Simulation summary

Compound, System, Functional, Remark, ¹⁷O quadrupolar coupling constant C_Q [MHz], Asymmetry parameter of the nuclear quadrupole interaction
amorphous-phase InGaZnO₄, "O atom (bonded to 1 In and 2 Ga; 3.87 Å from the defect) at interstitial H (charge -1; as a hydroxyl; nearest metals Ga at 2.4 Å, Ga at 2.6 Å, Zn at 2.9 Å, In at 2.9 Å and Zn at 3.0 Å)", r²SCAN, "such values missed their lab check; a learned potential made the glass; it may ionize in a larger cell; metals trap two of the electrons, and in HSE06 such forms are almost never as stable as charge +1; includes a lasting rearrangement of the glass", 5.29, 0.25